crystal, symmetry, method, calculated smallest direct gap [eV]
Pd₃Nb₂Te₈, Pbam, GGA-PBEsol, 0.241
CsAlH₄ (caesium aluminium hydride), I-4m2, HSE, 5.632